Crystal  Space group  System  Functional  Remark  Result
RhAl  Pm-3m  free-standing 4 nm thick (110) film, 19 atomic layers  PBEsol on rescaled r²SCAN geometries  not checked against measurements  excess energy with respect to bulk at 0 K 0.083 eV/atom; excess energy normalized by the nominal surface area at 0 K 2.01 J/m^2
a-InGaZnO4 cooled at a rate of 270 × 10¹² K/s  -  O atom (bonded to 2 In and 1 Zn at 1.97 to 2.08 Å), defect-free, quenched sample 1  LAK on r²SCAN geometries  such values missed their lab check; a learned potential made the glass  NQCC C_Q for ¹⁷O 5.11 MHz
In-doped wurtzite Ga0.75Sc0.25N with In on 12.5% of cation sites  -  stress-free, one quasi-random Ga30Sc12In6N48 cell, single domain  HSE06  the same calculation in r2SCAN+rVV10 missed its lab check  d33 piezoelectric coefficient 8.8 pm/V; d31 piezoelectric coefficient -3.6 pm/V; d15 piezoelectric coefficient -3.4 pm/V; d33,f of a substrate-clamped film along the c axis 5.60 pm/V
free-standing (001) slab of monoclinic (P21/c) HfO2 with 6 cation layers  -  with 2 × (O replaced by 2 F) on each face per 26 Å² cell  one-shot HSE06 on r²SCAN+rVV10 orbitals and geometries  not checked against measurements; the k-mesh can miss a band edge  ionization energy averaged over both surfaces 10.33 eV; electron affinity referenced to the mean vacuum level of the two surfaces 4.42 eV; theoretical E_g (counting any surface states) 5.90 eV
CN4Si2  Aea2  S-on-N substitution (S_N), on the 8b site with 1 C neighbours at a mean 1.21 Å  HSE06  -  closest sulfur–carbon distance, charge state +1 1.61 Å; displacement of S from the lattice site in charge state +1 0.86 Å; closest sulfur–carbon distance, charge state 0 1.73 Å; displacement of S from the lattice site in charge state 0 0.73 Å; closest sulfur–silicon distance, charge state -1 2.00 Å; displacement of S from the lattice site in charge state -1 0.82 Å
the reactant complex of the gas-phase abstraction Ir(MeCp)(cod) + CH3 → Ir(cyclo[CH2CH2CHCHCH2CHCHCH])(MeCp) + CH4  -  doublet; cod: 1,5-cyclooctadiene  ωB97X-D3(BJ)  -  entropy relative to the separated reactants at 298 K and 1 bar -100.1 J/(mol K); q_Hirshfeld (first reactant fragment) 0.01 e; sum of atomic spin populations over the first reactant 0.02
Si3W5  I4/mcm  -  HSE06  not checked against measurements  ballistic-limit conductance per cross-sectional area, current crossing the (001) plane 0.397 ×10¹⁵ S/m²; ballistic-limit conductance per cross-sectional area, current crossing the (100) plane 0.464 ×10¹⁵ S/m²; ballistic-limit conductance per cross-sectional area, current crossing the (110) plane 0.442 ×10¹⁵ S/m²; ballistic-limit conductance per cross-sectional area, current crossing the (101) plane 0.427 ×10¹⁵ S/m²; ballistic-limit conductance per cross-sectional area, current crossing the (111) plane 0.435 ×10¹⁵ S/m²; orientation-averaged ballistic conductance per unit area 0.447 ×10¹⁵ S/m²
layered hexagonal (held flat) AlN with Ca on 8.33% of the cation sites and Si on 8.33% of the cation sites  -  clamped to the wurtzite phase's (0001) plane at 0% biaxial strain, one quasi-random Al40Ca4Si4N48 cell  r²SCAN+rVV10  -  average QTAIM atomic charge of Al 2.52 e; average QTAIM atomic charge of Ca 1.34 e; average QTAIM atomic charge of Si 3.17 e; average QTAIM atomic charge of N -2.48 e
bare Co(0001)  -  reaction C6H17N2Si* + H2O → SiMe2(NMe2)2 + OH* at a full inhibitor layer of bis(dimethylamino)dimethylsilane (bound by SiMe2(NMe2)2 → SiC6H17N2* + ½ H2; 0.7 per nm²), 1.47 nm² cell  r²SCAN+rVV10  -  d_TS(H–C) of the bond formed in the reaction 1.41 Å; O–H separation at the saddle point for the bond that breaks 1.22 Å; C–Co separation at the saddle point for the bond that breaks 2.30 Å; shorter of the two scissile nitrogen–cobalt bond distances at the transition state 2.18 Å; nitrogen–cobalt distance in the transition state for the longer of the two such bonds broken in the reaction 2.18 Å; lower bound on ν_imag of the transition state 1269 1/cm
Ru(0001) + (2×2)-O_hcp at θ = 1/4  -  reaction RuO4 → RuO3* + O*, 1.01 nm² cell  r²SCAN+rVV10  not checked against measurements  ΔE, separated reactants → adsorbed products -3.71 eV
α-cristobalite SiO2(101) with single silanols (one OH per surface Si) at 4.9 per nm²  -  reaction O-H* + Zr(NMe2)4 → O-Zr(NMe2)3* + HNMe2 (first ligand exchange), 1.63 nm² cell  RPBE//r²SCAN+rVV10  r2SCAN+rVV10 missed its lab check on barriers; no saddle was found; the barrier from the intact adsorbed state is unknown  energetic span of the reaction path, desorption included (largest rise from any state to a later one) 0.00 eV
F in place of one Rh atom 1.8 Å below the Rh(100) surface  -  -  rev-vdW-DF2  this method missed its lab check on pure metals; metastable, as the impurity lies over 1 eV lower away from the site  reaction energy for substituting F for Rh, consuming HF(g) and yielding ½ H2(g) and Rh(s) 3.74 eV; segregation energy ΔE_seg referenced to a like site 3.7 Å beneath the surface (negative values favour this site) 0.08 eV
a-In–Ga–Zn–O with cation ratio In:Ga:Zn = 1:4:1  -  Ga atom (bonded to 5 O; to 6 O without the defect; 2.17 Å from the defect) at an O vacancy holding one H (charge +1; as H on metal; the missing O was bonded to 3 Ga; nearest metals Ga at 1.8 Å, Ga at 2.0 Å, Ga at 2.2 Å, Ga at 3.1 Å and Zn at 3.1 Å)  r2SCAN  such values missed their lab check; a learned potential made the glass  ⁷¹Ga quadrupole coupling constant (C_Q) -21.1 MHz; EFG asymmetry parameter η 0.41
tetragonal P42/nmc phase of ZrO2 with Ta substituting on 12.5% of the cation sublattice, charge-balanced by vacancies on 3.12% of the cation sites  -  stress-free, one quasi-random Zr27Ta4O64 cell  r²SCAN+rVV10  the tetragonal cell is distorted, and is tetragonal only on average  volumetric mass density 6.529 g/cm^3; effective polar phonon frequency ω_eff 220 1/cm
RuCpEt(CO)2 adsorbed on Mo(110), with half a layer of O in threefold hollows (2×1)  -  coverage 0.89 per nm², intact  r²SCAN+rVV10  -  net QTAIM charge of the adsorbate -1.05 e; adsorption-induced work function change -1.03 eV
a-In–Ga–Zn–O with cation ratio In:Ga:Zn = 10:1:1  -  O atom (neighbours Zn at 2.00 Å (which has 4 O), Zn at 2.08 Å (5 O), In at 2.11 Å (4 O), In at 2.15 Å (4 O); 2.41 Å from the defect) at an O vacancy holding one H (charge +1; as H on metal; the missing O was bonded to 4 In; nearest metals In at 2.2 Å, In at 2.2 Å, In at 2.5 Å, In at 3.1 Å and Zn at 3.4 Å)  r2SCAN  not checked against measurements; a learned potential made the glass; without the cell's charged background, about 0.2 eV higher per unit of positive charge; with the core hole its sign may differ  initial-state contribution to the O 1s binding energy shift from the average over O atoms in the defect-free film 0.61 eV; initial-state ΔBE(O 1s) vs. the same atom without the defect 0.43 eV
free-standing h-BN monolayer with one B vacancy, the 3 atoms bordering it swapped for O, plus one Cs adatom  -  -  rev-vdW-DF2 on r²SCAN+rVV10 geometries  not checked against measurements  through-sheet diffusion barrier from where the atom lands 7.13 eV
In3AlAs4  P-43m  B on In's site, an ordered alloy, with the pure elements as reservoirs  HSE06  not checked against measurements  midgap formation energy 1.93 eV; preferred defect charge q with the electron chemical potential at mid-gap 0.00 e; E_f(q = 0, E_F = E_VBM) 1.93 eV
bare W(110)  -  surface W atom (bonded to 10 W, and to N of the adsorbate; 0.1 Å above the adsorbate-free surface's top heavy atom; one of 2 alike) beside the adsorbed product of the step SiMe3* → SiMe2* + Me* (earlier: SiMe3(NMe2) dissociates at its bond to NMe2), coverage 0.88 per nm²  PBEsol ΔSCF on r²SCAN+rVV10 geometries  its lab check passed, but had no case like this; the product may have lower forms  binding energy E_b of the tungsten 4f7/2 level with respect to the Fermi energy after calibration to one experimental line 31.20 eV; W 4f7/2 chemical shift referenced to the substrate's own W 4f7/2 line -0.19 eV
a-Si:H with 10 at.% H (H12Si108 model)  -  reaction Si-H + H2O → Si-OH + H2 of one molecule with one Si-H bond, at one 1.5 Å bond picked for a low product, with the attacked Si bonded to 1 H and 3 Si, and the leaving H to 1 Si  r²SCAN on r²SCAN+rVV10 geometries  not checked against measurements; a learned potential made the glass; some cells of the glass have a lower form  relative energy ΔE of the reactant complex (free gas + empty glass = 0) 0.02 eV
non-crystalline Ga-Zn oxide of metal composition Ga:Zn = 1:1  -  Zn atom (neighbours O at 1.92, 1.92 and 2.00 Å; nearest metal Ga at 2.68 Å; 1.82 Å from the defect) at an O vacancy (charge +1; the missing O was bonded to 1 Ga and 2 Zn; nearest metals Ga at 1.6 Å, Zn at 1.8 Å, Zn at 2.3 Å, Ga at 3.1 Å and Ga at 3.5 Å)  r2SCAN  not checked against measurements; a learned potential made the glass; the isotropic part lacks core polarization; this form is never the stable one in HSE06  ⁶⁷Zn isotropic hyperfine parameter A_iso 75.0 MHz; smallest-magnitude principal component of the zinc-67 hyperfine interaction 63.0 MHz; ⁶⁷Zn HFC tensor principal value of intermediate magnitude 69.0 MHz; ⁶⁷Zn hyperfine principal value (largest in magnitude) 94.0 MHz
rearranged form of amorphous Si3N4 with F and NH  -  recoil ejection of NH from the surface, kick along the outward normal to the group NH as a whole, which has 2 N-Si bonds to the surface and whose N lies 0.68 Å below the highest atom, 1.16 nm² cell at 0 K  RPBE on r²SCAN geometries  not checked against measurements; a learned potential made the glass  rigid separation energy of neutral NH from the surface (no atoms relaxed) 6.34 eV
In-substituted SiGe (F-43m, 3.7% In occupancy on the Ge site, 8.7×10²⁰ cm⁻³)  -  ordered alloy, periodic array of neutral dopants, at the undoped r2SCAN lattice, no spin-orbit coupling  TASK on r²SCAN geometries  not checked against measurements  change in VBM energy due to doping, with the host atom cores as reference 0.246 eV; valence-band-edge spectral weight after doping 84 %; percentage contribution of indium to the valence band maximum (VBM) 8.6 %; energy shift of the bottom of the conduction band on doping, with the cores of the host atoms lined up 0.065 eV; band-unfolding weight of the CBM state 97 %; In contribution to the conduction band minimum 1.3 %
non-crystalline In-Zn oxide of metal composition In:Zn = 1:2  -  In atom (bonded to 6 O; 3.99 Å from the defect) at an O vacancy holding two H (charge +2; as one H on metal and a hydroxyl; the missing O was bonded to 2 In and 2 Zn; nearest metals Zn at 2.0 Å, In at 2.1 Å, In at 2.6 Å, Zn at 3.0 Å and Zn at 3.0 Å)  LAK on r²SCAN geometries  such values missed their lab check, which had only other elements; a learned potential made the glass  ¹¹⁵In nuclear quadrupole coupling constant (C_Q) -169 MHz